{"formula": "hexagonal La₂O₃", "case": "fluorine–zirconium defect pair (FO–ZrLa), charge -1, spin 1/2, on the O site with 6 La at a mean 2.73 Å, about C1 symmetry, nucleus: La with 6 O at 2.35 to 2.93 Å and 1 F at 2.77 Å, with the most spin", "xc": "r2SCAN on HSE06 geometries", "remark": "the cell is far too small for this state; the isotropic part lacks core polarization", "A_iso(¹³⁹La) [MHz]": 40.4, "axial component T of the ¹³⁹La A-tensor (A∥ = a_iso + 2T) [MHz]": 7.72}